Computed values

[transition-state theory on rev-vdW-DF2//r²SCAN+rVV10] bare (110) face of tungsten, HfCl4 adsorbed, 1.13 nm² cell (remark: this method missed its lab check on desorption): Arrhenius activation energy of molecular desorption at 250 °C = 2.63 eV, decadic logarithm of the molecular desorption rate constant in s⁻¹ at 150 °C = -14.0, decadic logarithm of the molecular desorption rate constant in s⁻¹ at 250 °C = -8.0, decadic logarithm of the molecular desorption rate constant in s⁻¹ at 350 °C = -3.9, decadic logarithm of the molecular desorption rate constant in s⁻¹ at 450 °C = -1.0
[HSE06 on r²SCAN geometries] Te-substituted 3C-SiC (F-43m, 1.56% of the C sublattice, dopant concentration 7.6×10²⁰ cm⁻³), periodic array of neutral dopants, at the undoped r2SCAN lattice, no spin-orbit coupling (remark: not checked against measurements): M_rms·V_cell for dopant scattering of electrons (q = 1.44 Å⁻¹, states 0.00 eV from Ec) = 230 eV Å³
[scalar-relativistic r²SCAN] pair of neutral Al and Tl atoms in vacuum, lowest electronic state found, relative to the separate atoms (remark: not checked against measurements): interaction energy at a separation of 0.25 Å = 9877.8 eV, interaction energy at a separation of 0.3 Å = 6345.0 eV, interaction energy at a separation of 0.35 Å = 4282.3 eV, interaction energy at a separation of 0.4 Å = 2993.5 eV, interaction energy at a separation of 0.45 Å = 2137.6 eV, interaction energy at a separation of 0.5 Å = 1553.7 eV
[LDA] 4-layer stack of BN in Ab Ca Ab Bc stacking, sites lettered from the bottom, anions in capitals (remark: not checked against measurements): interlayer spacing between layers 1 and 2 from the bottom (nearest atomic planes) = 3.225 Å, interlayer spacing between layers 2 and 3 from the bottom (nearest atomic planes) = 3.230 Å, interlayer spacing between layers 3 and 4 from the bottom (nearest atomic planes) = 3.229 Å
[r²SCAN + one-dimensional multiphonon theory with HSE06 coupling] polar orthorhombic hafnium(IV) oxide in Pca2_1, hafnium vacancy (VHf), net spin 0 μB at charge 0 and 1 μB at charge -1 (remark: the same atoms are lower as another defect; a lower electronic state was found; the carrier changes its orbital on the way; one vibration describes it poorly; other routes probably dominate; such values missed their lab check badly, and real capture can be far faster): hole-capture cross section of the -1 charge state at 300 K, direct multiphonon process = 4e-21 cm²
[PBE0-D3(BJ)] gas-phase reaction SeMe(SiH3) → SeMe + SiH3: Se-L bond length in the reactant (L = leaving ligand, bound through Si) = 2.265 Å, cumulative Wiberg-Mayer bond order of the leaving ligand to the remaining fragment = 1.02, relaxed force constant of the dissociating bond = 210 N/m, q_Bader(leaving ligand) in the reactant = 0.60 e, electronic dissociation energy to unrelaxed fragments = 325 kJ mol⁻¹
[PBE0-D3(BJ)//ωB97X-D3(BJ)] gas-phase ion-pair formation e⁻ + Ti(NMe2)4 → Ti(NMe2)3⁺ + NMe2⁻ + e⁻ (remark: not checked against measurements): thermochemical reaction threshold ΔE(0 K) = 8.46 eV
[HSE06 on r²SCAN+rVV10 geometries] Nd-doped monoclinic ZrO2 (P21/c) with Nd on 6.25% of cation sites and charge-compensating vacancies on 1.56% of O sites, stress-free, one quasi-random Zr30Nd2O63 cell (remark: not checked against measurements): relative energy (polar Pca2_1 phase = 0) = -39.4 meV per formula unit
[CCSD(T)//ωB97X-D3(BJ)] the gas-phase dissociation IrI(CO)2 → Ir(CO)2 + I (remark: not checked against measurements; includes a large, rough spin-orbit shift): BDE(0 K) = 2.82 eV
[transition-state theory on r²SCAN+rVV10] methylated a-SiO2 representing SiOCH, with surface densities of 2.8 nm⁻² for Si-CH3 and 1.4 nm⁻² for OH, reaction O-H* + AlMe2(OiPr) → O-AlMe2* + iPrOH (AlMe2(OiPr) = isopropoxodimethylaluminium), 1.45 nm² cell, gas at 10 Pa (remark: not checked against measurements; an upper limit; one patch of a glass that a learned potential made; the slab may have a lower form): Ea for desorption of the gaseous product (Arrhenius, 250 °C) = 1.35 eV, log10(A_des / s⁻¹) for the gaseous product at 250 °C = 18.1, 250 °C desorption rate constant of the gaseous product, as log10(k/s⁻¹) = 5.1
[r²SCAN+rVV10] Sc-doped polar orthorhombic ZrO2 (Pca2₁) with Sc on 6.25% of cation sites and charge-compensating vacancies on 1.56% of O sites, (001) film at +2% biaxial strain, one quasi-random Zr30Sc2O63 cell, uniform polarization reversal with oxygen crossing the cation planes, through Pbcm (remark: not checked against measurements): polarization switching barrier = 139.3 meV per formula unit, energy offset of the reversed-polarization state from the starting state, without dopant migration = 1.8 meV per formula unit, Ps along c (ΔP/2) = 69.2 μC/cm²
[PBEsol] clean 2×1-reconstructed Si(001) surface, band of the Ge-B stretch of BH2 bonded to two Ge (mixed with the skeletal bend at Ge bonded to B, Ge and two Si; the lower in wavenumber of 2 such; one mode per cell) at the reacting site after the step BH3(g) → BH2* + H* (at the two atoms of one dimer (bare Ge and bare Ge)), 2.4 nm² cell (remark: the product may have lower forms): average length of the bonds undergoing the stretching vibration = 2.168 Å
[binary-encounter-Bethe (BEB) theory on Hartree-Fock orbitals with an ωB97M-V threshold] gaseous SiBr4, name: silicon tetrabromide (remark: not checked against measurements): total ionisation cross section σ_ion for 12 eV electrons = 0.526 Å², total ionisation cross section σ_ion for 15 eV electrons = 3.10 Å², total ionisation cross section σ_ion for 20 eV electrons = 7.87 Å², total ionisation cross section σ_ion for 30 eV electrons = 13.5 Å², total ionisation cross section σ_ion for 50 eV electrons = 17.5 Å², total ionisation cross section σ_ion for 70 eV electrons = 17.8 Å²
[r2SCAN] amorphous indium gallium zinc oxide with an atomic ratio of In:Ga:Zn = 10:1:1, O atom (neighbours In at 2.03 Å (which has 6 O), In at 2.04 Å (6 O), In at 2.05 Å (6 O); 3.25 Å from the defect) at interstitial H (charge -1; as H on metal; nearest metals In at 1.8 Å, In at 2.1 Å, Ga at 2.9 Å, In at 3.6 Å and In at 3.7 Å) (remark: not checked against measurements; a learned potential made the glass; usually not the lowest form at this charge; without the cell's charged background, about 0.2 eV higher per unit of positive charge; with the core hole its sign may differ): O 1s binding energy shift in the initial-state approximation, relative to the O mean in the pristine film = -1.07 eV, defect-induced initial-state shift in the O 1s binding energy of the same atom = -0.72 eV
[ωB97X-D3(BJ)] gaseous TaF5(NMe3)⁺, doublet, in loosely held pieces, cation of: pentafluoro(trimethylamine)tantalum: shortest tantalum–fluorine distance = 1.841 Å, interatomic distance d(Ta-N) = 4.690 Å
[ωB97M-V//ωB97X-D3(BJ)] dissociative ionization of gaseous ReO2F3 into ReO2F2 + F⁺ + 2 e⁻ by electron impact (remark: not checked against measurements): thermochemical reaction threshold ΔE(0 K) = 21.41 eV
[HSE06] zinc-blende Si0.5Ge0.5, hydrogen in an interstitial position paired with a silicon vacancy (H_i–V_Si), an ordered alloy, charge -2, spin 1/2, about Cs symmetry, nucleus: Si with 4 Ge at 2.40 to 2.43 Å, 4.47 Å from the atom with the most spin, mean of 2 alike: N↑ − N↓ in the atom's Voronoi cell = 0.010 electrons, s-orbital spin population in the atom's PAW sphere = 0.001 electrons, atomic p spin population ρp (PAW sphere) = 0.004 electrons
[r²SCAN+rVV10//rev-vdW-DF2] the reaction Mo(C6H6)2(g) + 4 SiH3Cl(g) → MoSi2(s) + 2 C6H6(g) + 2 SiCl2(g) + 6 H2(g) (remark: this method missed its lab check, putting depositions too far uphill): electronic energy change of the reaction, ΔE = 0.01 eV, ΔG_rxn (200 °C, each gas at 1 bar) = -3.15 eV, ΔG_rxn (300 °C, each gas at 1 bar) = -3.75 eV, ΔG_rxn (400 °C, each gas at 1 bar) = -4.36 eV
[rev-vdW-DF2] Co(0001) (clean surface), ordered monolayer of the carboxylic acid C3H6O2 (R-COOH → RCOO* + ½ H2, R = ethyl), 3.81 molecules per nm², 1 per cell (remark: not checked against measurements): energy change per molecule on reaction of the gas with the uncoated surface (negative if energy is released) = -1.13 eV, ΔE_rxn per unit area (vs uncoated surface + gas, negative if exothermic) = -4.3 eV/nm², work function Φ of the uncoated substrate = 5.23 eV
[B2GP-PLYP-D3(BJ)//ωB97X-D3(BJ)] gas-phase dissociative electron attachment e⁻ + ZnMe(SiCl3) → ZnMe + SiCl3⁻ (remark: not checked against measurements): thermochemical reaction threshold ΔE(0 K) = 0.23 eV
[HSE06 on r²SCAN geometries] amorphous InGaZnO4 of low density (5.53 g/cm³), Zn atom (bonded to 5 O; 3.76 Å from the defect) at an O vacancy holding one H (charge -1; as H on metal; the missing O was bonded to 3 In and 1 Ga; nearest metals Ga at 2.0 Å, In at 2.2 Å, In at 2.3 Å, In at 2.7 Å and In at 3.0 Å) (remark: such values missed their lab check; a learned potential made the glass; metals trap two of the electrons, and in HSE06 such forms are almost never as stable as charge +1; the sign means little, as η is near 1): ⁶⁷Zn quadrupole coupling constant (C_Q) = -13.9 MHz
[HISS] an N dangling bond (backed by two Si) near the interface of Si3N4 on Si(001), 3.1 Å into the amorphous Si3N4 from interface 1 (remark: one site in one model; shallow levels aren't counted): stable defect charge at EF − EV = 0, with EV that of Si = 0.00 e, stable charge state with the Fermi level at the conduction band minimum of Si = -1 e
[PBE0-D3(BJ)//ωB97X-D3(BJ)] gas-phase ion-pair formation e⁻ + Mo(NtBu)F2 → Mo(NtBu)F⁺ + F⁻ + e⁻ (remark: not checked against measurements): thermochemical reaction threshold ΔE(0 K) = 9.47 eV
[PBE0-D3(BJ)] gaseous Ti(OMe)4: R(Ti-O), central atom-ligand = 1.792 Å, intrinsic atomic orbital partial charge on the central titanium = 1.51 e, q(Ti) of the central atom from Bader analysis = 2.32 e
[PBE0-D3(BJ)] gaseous [GaMe2(OiPr)]2: dipole moment = 0.00 D, E(HOMO) = -6.89 eV, theoretical HOMO-LUMO separation = 6.58 eV, E_ZPE = 897.1 kJ mol⁻¹, standard molar entropy at 298 K = 665 J/(mol K), calculated harmonic wavenumber of the strongest IR absorption band = 1157 cm⁻¹
[r²SCAN-D4//ωB97X-D3(BJ)] the gas-phase dissociative electron attachment e⁻ + IrCp(C2H4)2 → Ir(C2H4)2⁻ + Cp (remark: not checked against measurements): thermochemical reaction threshold ΔE(0 K) = 2.76 eV
[r2SCAN] amorphous indium gallium zinc oxide with an atomic ratio of In:Ga:Zn = 5:1:3, O atom (bonded to 2 In and 2 Zn; 3.75 Å from the defect) at an O vacancy (charge 0; the missing O was bonded to 2 In, 1 Ga and 1 Zn; nearest metals In at 1.6 Å, In at 2.0 Å, Zn at 2.5 Å, Ga at 2.8 Å and Zn at 3.6 Å) (remark: such values missed their lab check; a learned potential made the glass): NQCC C_Q for ¹⁷O = -2.23 MHz, electric field gradient asymmetry parameter = 0.85
[r2SCAN] 4H-carborundum, oxygen in an interstitial position paired with a silicon-on-carbon antisite (O_i–Si_C), 4H polytype, charge 0, C1 symmetry, local vibrational mode: the 2nd highest of 3 found about its light atoms, an asymmetric Si-Si-Si stretch, in a phonon gap (remark: the structure changed as it relaxed): kinetic energy distribution (KED) fraction for the Si atom in the defect = 0.45, E_kin(atom)/E_kin(mode) for one Si at 2.13 Å from the defect Si = 0.25, E_kin(atom)/E_kin(mode) for one Si at 2.14 Å from the defect Si = 0.12, tilt of the defect Si atom's oscillation direction away from the c-axis = 79 degrees
[r²SCAN+rVV10] β-Si3N4(0001) with 6.0 NH2 and 6.0 NH per nm², O atom (in C5MoO5; bonded to C; 5.4 Å above the adsorbate-free surface's top heavy atom) of the adsorbed product of the step Mo(CO)6 → Mo(CO)5* + CO, coverage 0.67 per nm² (remark: the product may have lower forms): r(O-C) = 1.15 Å
[PBE0-D3(BJ)] gaseous MoCl4(PMe3)2: shortest center-to-ligand Mo-Cl distance = 2.336 Å, longest center-to-ligand Mo-Cl distance = 2.349 Å, R(Mo-P), central atom-ligand = 2.542 Å, intrinsic atomic orbital partial charge on the central molybdenum = 0.98 e, q(Mo) of the central atom from Bader analysis = 1.78 e
[RPBE//rev-vdW-DF2] reaction Rh(cod)(Cp)* → Rh(cyclo[CCHCHCHCH])(cod)* + H* on Rh(111) precovered with 5.1 H per nm², 1.57 nm² cell, cod: 1,5-cyclooctadiene (remark: the barrier may be too high, as the path starts above the reactants' lowest state; any barrier to entering the layer is left out): transition-state energy relative to the gas-phase reactant = 0.90 eV
[r²SCAN on r²SCAN+rVV10 geometries] amorphous Zn2SiO4, reaction Si-O + H2O → Si-OH + H-O of one molecule with one Si-O bond, at one 1.6 Å bond picked for a low transition state, with the attacked Si bonded to 4 O, and the leaving O to 1 Si and 1 Zn at an angle of 109° to the bond (remark: the same calculation in r2SCAN+rVV10 missed its lab check on reaction energies; a learned potential made the glass; other bonds change too; the search is unsure in glasses with a metal): reaction energy relative to the gas-phase molecule and the pristine glass (negative = exothermic) = -0.53 eV